DFT results

According to HSE06+D3, monoclinic ordered In0.25Ga0.75Te0.5Se0.5 [Cm] ([010] axis strained uniaxially by -1%) has a calculated min. direct gap of 1.076 eV, a strain-induced change in total energy of 0.730 meV/atom and a σ_uniaxial (tensile > 0) of -0.707 GPa.
According to HSE06, trigonal PtSnTiSe6 [P312] (under an applied pressure of 2 GPa) has a calculated min. direct gap of 0.779 eV.
According to AM05, LaYO3 [R-3] (at 3 GPa) has a calculated min. direct gap of 4.388 eV.
At the HSE06@PBE level, orthorhombic H3GaNF3 [Aem2] ((010) in-plane biaxial strain of +2.25%) shows a calculated min. direct gap of 7.596 eV.
At the rVV10 level, Te4As3PSe2 [Cm] (on the lattice of Te4As3PS2) shows a calculated min. direct gap of 0.270 eV.
According to SCAN, rhombohedral TiSnPb2O6 [R3m] has a calculated min. direct gap of 3.071 eV.
At the HSE06+D3(BJ) level, C6H6N2O2Te [P-1] (at 1.5 GPa) shows a calculated min. direct gap of 2.946 eV.
According to DD-r2SCANH, 21H-SiC [P3m1] (+2% biaxial strain in the (0001) plane, other dimensions held) has a calculated min. direct gap of 4.029 eV. In experiments on unstrained SiC (cubic, F-43m), the smallest direct gap is 6.0 eV (300 K).